Simulation summary

Compound	Symmetry	System	Method	Remark	Result
Zr6MnSi2 (zirconium manganese silicide)	P-62m	-	PBEsol	-	K0 129 GPa
Al4P2AsSb	P3m1	-	MACE-MPA-0 (machine-learned potential)	-	GH 34.37 GPa; modulus of elasticity (Hill average) 89.90 GPa; single-crystal elastic constant C11 121.7 GPa; single-crystal elastic constant C12 56.95 GPa; single-crystal elastic constant C13 50.20 GPa; single-crystal elastic constant C33 144.8 GPa
SrAc2S2H4	I4/mmm	-	OFR2	-	theoretical lowest direct bandgap 2.134 eV
Ba2Pd6AlSb (barium palladium aluminum antimonide)	R-3m	(11-20) surface plane, 10.3 Å film	optB88-vdW	doubtful: it includes the strain energy of another functional's geometry	surface formation energy 0.89 J/m²
LaMnRuP2 (lanthanum manganese ruthenium phosphide)	I-4m2	(100) surface plane, 10.0 Å film	LDA	-	density of states within about 0.2 eV of the Fermi energy 0.868 states/eV per atom; spin polarization ratio near the Fermi energy -16.32 %; largest atomic spin magnetic moment 1.962 Bohr magnetons
Nb-Zn compound Nb3Zn	Pm-3n	neutral point defect Zn_Nb, 32-atom cell	r2SCAN+SOC	-	density of states within about 0.4 eV of the Fermi energy 1.050 states/eV per atom
Ta2Te2Se	-	two-dimensional (2D) nanosheet	HISS	-	workfunction 4.96 eV
MgCd2HgTe4 (magnesium cadmium mercury telluride)	Amm2	-	r2SCAN	-	unit cell dimension a 4.632 angstrom; b-axis lattice constant 9.235 angstrom; cell length c 13.07 angstrom
Ga4BP4Sb	R3m	-	r2SCAN+D4	-	mean atomic volume 19.8 Å^3/atom
L12 SnNi3	-	point defect Al_Sn, 1 in 8	PET-MAD-S 1.6 (machine-learned potential)	-	ΔE_sub -1.08 eV
Sc-Pd-Ni-Zn compound Sc4PdNi2Zn	R-3m	(10-10) surface plane, 6.5 Å film	r2SCAN+rVV10	-	density of states within about 0.2 eV of the Fermi energy 0.767 states/eV per atom
Nb5TaSe24I2	Cccm	-	PET-OMat-S (machine-learned potential)	-	Debye characteristic temperature from elastic data 128.7 K
Ti2Co6B (titanium cobalt boride)	Fm-3m	-	r2SCAN+rVV10	doubtful	density of states within about 0.4 eV of the Fermi energy 0.364 states/eV per atom; spin polarization ratio near the Fermi energy -49.41 %; largest atomic spin magnetic moment 0.790 Bohr magnetons
copper molybdate-III	-	-	HSE06	not the ground state	theoretical band gap 2.72 eV
Hf3ZnO (hafnium zinc oxide)	Cmcm	-	r2SCAN	-	mass density 12.67 g/cm3; average nearest-neighbor distance ⟨dNN⟩ 2.359 angstrom; unit cell dimension a 3.352 angstrom; b-axis lattice constant 11.05 angstrom; cell length c 8.730 angstrom; mean interatomic distance between hafnium and its 2 nearest neighbouring atoms 2.261 angstrom
Zr2PdH2 (zirconium palladium hydride)	-	thin film exposing the (100) face, about 8 Å thick, with Br for the outermost H	SOGGA	-	density of states within about 0.2 eV of the Fermi energy 0.700 states/eV per atom
Cd5ZnSe5Te	Pmm2	neutral Cd vacancy (site 3 of 5), 24-atom cell, from the pure elements	r2SCAN	-	E_form 2.74 eV
ThCr2Si2-type Co2LaSi2	-	neutral point defect Co_Si, 25-atom cell	PBEsol	-	density of states within about 0.4 eV of the Fermi energy 0.808 states/eV per atom
Sr-Ni compound Sr2Ni3	P-3m1	-	TM	doubtful: it includes the strain energy of another functional's geometry	formation energy 0.01 eV/atom
Pt2Hf2S3Se5	-	two-dimensional (2D) nanosheet	BEEF-vdW	doubtful	EA 5.18 eV
YLiI2Br2	P2/m	-	r2SCAN+D3(BJ)	-	mean atomic volume 33.2 Å^3/atom
TaGa2Al	I4/mmm	-	PET-OMAD-S (machine-learned potential)	without LO-TO splitting	top zone-centre optical mode 330 cm⁻¹
BaAu3Ge (barium gold germanide)	I4mm	(100) surface plane, 4.7 Å film	AM05	-	theoretical band gap 0.00 eV
BaEuTi2O5 (barium europium titanium oxide)	I4mm	-	HSE06	-	theoretical band gap 0.00 eV